wurtzite AlN [P63mc, hexagonal] by the RPA on two polymorphs -> random-phase approximation (RPA) correction to the energy with respect to the initial structure 0.0 meV atom⁻¹, E_RPA − E_RPA(start) 0.0 meV atom⁻¹
Tm2S3 [Pnma, orthorhombic] by the RPA on two polymorphs -> random-phase approximation (RPA) correction to the energy with respect to the initial structure 0.0 meV atom⁻¹, E_RPA − E_RPA(start) 0.0 meV atom⁻¹
GeS2 [I-42d, tetragonal] by the RPA on two polymorphs -> random-phase approximation (RPA) correction to the energy with respect to the initial structure 0.0 meV atom⁻¹, E_RPA − E_RPA(start) 0.0 meV atom⁻¹
orthorhombic CsClO4 by the RPA on two polymorphs -> random-phase approximation (RPA) correction to the energy with respect to the initial structure 0.0 meV atom⁻¹, E_RPA − E_RPA(start) 0.0 meV atom⁻¹
B3 MgTe by the RPA on two polymorphs -> random-phase approximation (RPA) correction to the energy with respect to the initial structure 0.0 meV atom⁻¹, E_RPA − E_RPA(start) 0.0 meV atom⁻¹, reduction in the energy above the starting structure due to the RPA correction 0.0 meV atom⁻¹
cubic AgNbO3 by the RPA on two polymorphs -> random-phase approximation (RPA) correction to the energy with respect to the initial structure 0.0 meV atom⁻¹, E_RPA − E_RPA(start) 0.0 meV atom⁻¹
Bi2O3 [P-421c, tetragonal] by the RPA on two polymorphs -> random-phase approximation (RPA) correction to the energy with respect to the initial structure 0.0 meV atom⁻¹, E_RPA − E_RPA(start) 0.0 meV atom⁻¹
post-aragonite SrCO3 [Pmmn, orthorhombic] by the RPA on two polymorphs -> random-phase approximation (RPA) correction to the energy with respect to the initial structure 0.0 meV atom⁻¹, E_RPA − E_RPA(start) 0.0 meV atom⁻¹